Calculated properties

Within PET-OMat-S (machine-learned potential), Au7Al [Fm-3m] is found to have a longitudinal wave speed cL in a polycrystal of 3.076 km s⁻¹, a transverse elastic wave velocity in the polycrystal of 0.939 km s⁻¹ and a Debye temperature from elastic constants of 122.4 K.
Within DFT (PBEsol), TiCoNi2 [P4/mmm] is found to have a longitudinal wave speed cL in a polycrystal of 6.655 km s⁻¹, a transverse elastic wave velocity in the polycrystal of 3.691 km s⁻¹ and a Debye temperature from elastic constants of 547.9 K.
Fe3CoPd2 [C2/m] was studied in DFT (PBEsol), where its longitudinal wave speed cL in a polycrystal equals 5.489 km s⁻¹, its transverse elastic wave velocity in the polycrystal equals 2.696 km s⁻¹ and its Debye temperature from elastic constants equals 389.0 K.
Within PET-MAD-S 1.6 (machine-learned potential), Sc2Pt6B [Fm-3m] (remark: doubtful: the cell is unstable against strain in DFT) is found to have a longitudinal wave speed cL in a polycrystal of 3.848 km s⁻¹, a transverse elastic wave velocity in the polycrystal of 1.522 km s⁻¹ and a Debye temperature from elastic constants of 207.1 K.
Within DFT (PBEsol), Pt3Ni3Cd2 [Pmmm] is found to have a longitudinal wave speed cL in a polycrystal of 4.419 km s⁻¹, a transverse elastic wave velocity in the polycrystal of 2.122 km s⁻¹ and a Debye temperature from elastic constants of 293.4 K.
Within PET-OMat-S (machine-learned potential), vacancy-ordered double perovskite Rb2SnCl6 [Fm-3m] is found to have a longitudinal wave speed cL in a polycrystal of 2.391 km s⁻¹, a transverse elastic wave velocity in the polycrystal of 1.334 km s⁻¹ and a Debye temperature from elastic constants of 139.7 K.
Hf6InBi [Pm-3] (fixed Ti6InBi cell) was studied in PET-MAD-S 1.6 (machine-learned potential), where its longitudinal wave speed cL in a polycrystal equals 4.381 km s⁻¹, its transverse elastic wave velocity in the polycrystal equals 2.205 km s⁻¹ and its Debye temperature from elastic constants equals 279.8 K.
Within MACE-MPA-0 (machine-learned potential), Ru3GaC [Pm-3m] (on the lattice of Co3GaC) is found to have a longitudinal wave speed cL in a polycrystal of 9.306 km s⁻¹, a transverse elastic wave velocity in the polycrystal of 4.528 km s⁻¹ and a Debye temperature from elastic constants of 693.5 K.